Computed values

According to MACE-MPA-0 (machine-learned potential), the (100) face of CoRuLaB2 (I-4m2) (thickness t = 11.3 Å) has a surface energy of 1.80 J m⁻².